DFT results

With r²SCAN, we obtain for Mg6HfS8 (space group Fm-3m) a specific heat cv at 298 K of 0.582 kJ/(kg K).

With r²SCAN+U+rVV10, we obtain for vivianite-type Ni3(PO4)2·8H2O a specific heat cv at 298 K of 0.897 kJ/(kg K).

Calculations on Ba3SrF8 (space group I4/mmm) with r²SCAN yield a specific heat cv at 298 K of 0.425 kJ/(kg K).

Calculations on Li4TiO4 (space group Cmcm) with r²SCAN yield a specific heat cv at 298 K of 1.14 kJ/(kg K).